Calculated properties

According to r2SCAN+D3(BJ), Bi6Te7S (Cm) (remark: doubtful) has a mixing enthalpy with respect to R3̄m Bi₃Te₄ and R3̄m Bi₃S₄ of 15.42 meV per atom.
At the N12 level, Bi₃TeS₃ (Cm) (remark: doubtful: it includes the strain energy of another functional's geometry) shows a mixing enthalpy with respect to R3̄m Bi₃Te₄ and R3̄m Bi₃S₄ of -4.595 meV per atom.